Calculated properties

At the r²SCAN+D4 level, NdTe5 [Pnma, No. 62] (remark: 4f levels left out) shows a calculated energy gap of 0.00 eV.
According to DFT (PBEsol), the (20-3) CaLa8Sc7O24 surface [P-1, No. 2] has a work function φ of 5.74 eV.
At the r2SCAN meta-GGA level, La3HfBi5 [P6_3/mcm, No. 193] shows a shear elastic modulus of 30 GPa and a Young modulus of 77 GPa.
According to r2SCAN meta-GGA, the (100) surface of MgSc2S4 [Fd-3m] has a surface energy of 0.62 J/m².
At the r²SCAN+rVV10 level, a neutral N vacancy in Hf3AuN [Pm-3m, No. 221] shows a vacancy-induced change in total magnetic moment of 0.00 μB.
At the r²SCAN+rVV10 level, the (01-15) CaSn3Te4 surface [R-3m, No. 166] shows a surface energy of 0.38 J/m².
At the DFT (PBEsol) level, the (001) Co5Ga6 surface [Immm, No. 71] (non-spin-polarized) shows a surface energy of 1.64 J/m².
At the r2SCAN meta-GGA level, the (111) surface of Fe5Sn [Cmmm] shows a surface energy of 1.77 J/m².